YZr4O9 (P1), neutral O vacancy (site 9 of 9), 28-atom cell, from the pure elements / r2SCAN meta-GGA / formation enthalpy: 6.0 eV
Zn₄P₆N₁₂O (I4̄3m), Zn-site Sb, 1 in 8 / SCAN0 / calculated largest energy gap near the Fermi level: 3.061 eV / calculated HOMO-LUMO gap: 0.000 eV / total magnetization of the cell: 1 μ_B / largest atomic spin magnetic moment: 0.491 μ_B
NbW₆Mo (Cmmm), Nb-site Hf, 1 in 4 / DFT (PBEsol) / DOS near E_F (about ±0.4 eV): 0.429 states/eV per atom
Ag₄SnSb (P4/mmm), (101) slab, 13.6 Å film / DFT-LDA (remark: doubtful: it includes the strain energy of another functional's geometry) / specific surface energy: 0.8 J/m2
W3Rh5 (Amm2), Re substituting for W (site 1 of 3), 1 in 12 / r2SCAN meta-GGA / DOS near E_F (about ±0.4 eV): 0.726 states/eV per atom
SrAg₂SnS₂Se₂ (C2) / HSE06 hybrid DFT / cell length a: 10.63 Å / unit cell dimension b: 7.461 Å / c: 7.038 Å / D_calc: 5.145 g cm⁻³ / mean nearest-neighbour (NN) spacing: 2.546 Å / average distance from Sr to its 8 nearest neighbors: 3.332 Å
Rh5Pt2 (I4/mmm), (001) surface, 13.4 Å film / r2SCAN meta-GGA / DOS near E_F (about ±0.2 eV): 1.291 states/eV per atom
BaNi₂Si (R3̄m), (112̄0) slab, 12.0 Å film / r2SCAN meta-GGA / specific surface energy: 1.0 J/m2
Hf8Ga2C3N3 (P-3m1), neutral H interstitial, 48-atom cell / r2SCAN meta-GGA / DOS near E_F (about ±0.4 eV): 0.222 states/eV per atom
In₄Al₂P₂Sb₃As (Pm) / PET-OMAD-S (machine-learned potential) / bulk elastic modulus: 53 GPa
Hg2Zn3S4Se (I-4m2), (100) surface, 7.9 Å film / r2SCAN+D3(BJ)-ATM+SOC (remark: doubtful: it includes the strain energy of another functional's geometry) / specific surface energy: 0.5 J/m2
antiperovskite Ce₃AlC, Al-site Zn, 1 in 8 / HSE06 hybrid DFT / DOS near E_F (about ±0.4 eV): 0.621 states/eV per atom / spin polarization near E_F: 12.01 % / largest atomic spin magnetic moment: 0.883 μ_B
CsRbAg6Se4 (Cm) / HSE06 hybrid DFT / formation energy referenced to the C2/m phases of CsAg₃Se₂ and RbAg₃Se₂: 1.647 meV atom⁻¹
TiPt₂SSe₅ (P3m1), S-site I, 1 in 4 / rVV10 / substitution energy E_sub: 0.5 eV
Hf6PtIn2 (P-62m), neutral Pt-on-In antisite, 27-atom cell, from the pure elements / DFT (PBEsol) / formation enthalpy: -1.0 eV
La₃Pd₅Si (C2/m), Pd-site Ag (12-fold site), 1 in 20 / DFT (PBEsol) / substitution energy E_sub: 1.0 eV
Ti₄AlSiN₂ (P6̄m2), (112̄0) slab, 4.4 Å film / HSE12s / DOS near E_F (about ±0.2 eV): 0.488 states/eV per atom
Fe3As (P63/mmc), (10-10) surface, 13.0 Å film / DFT-LDA (remark: doubtful: it includes the strain energy of another functional's geometry) / specific surface energy: 1.8 J/m2
Ag₂Al₂SSe₃ (C2), S-site I, 1 in 4 / SCAN+rVV10 (remark: doubtful: it includes the strain energy of another functional's geometry) / substitution energy E_sub: 2.8 eV
La2Au4AgGa3 (C222), Sn substituting for Ga (4-fold site), 1 in 9 / PET-OMat-S (machine-learned potential) / substitution energy E_sub: -0.2 eV
pyrite platinum pernitride, Pt-site Sb, 1 in 16 / HSE06 hybrid DFT / calculated largest energy gap near the Fermi level: 1.963 eV / calculated HOMO-LUMO gap: 0.000 eV
ZrSnS2Se2 (C2/m), Bi substituting for Se (next to 1 Sn and 2 Zr), 1 in 8 / r2SCAN+D3(BJ) / substitution energy E_sub: 1.2 eV
La3PdSn3Ge2 (P31m), neutral Sn vacancy, 27-atom cell / r2SCAN meta-GGA / DOS near E_F (about ±0.4 eV): 0.508 states/eV per atom
CaTl₂Br₄ (C2/m) / HISS / electron effective mass m*: 0.55 mₑ